TASK gives an O-vacancy complex with 2 N in place of 2 neighboring O, near the interface between amorphous Al2O3 and the amorphous In3GaZn2O8 beneath it (0.4 Å into the amorphous Al2O3 from interface 1) (remark: one site in one model; the glass itself may hold the carrier; the same calculation in HSE06 missed its lab check) a transition level above valence band of amorphous In3GaZn2O8 (+1/0) of 0.93 eV.
HISS gives interstitial H near the a-HfO2/a-In3GaZn2O8 interface (7.0 Å into the amorphous In3GaZn2O8 from interface 2, bonded to 1 O at charge +1, bonded to 2 In at charge -1) (remark: one site in one model; one charge is only metastable; the glass itself may hold the carrier; its depth differs with its charge; the same calculation in HSE06 missed its lab check) a transition level above valence band of amorphous In3GaZn2O8 (+1/-1) of 3.68 eV.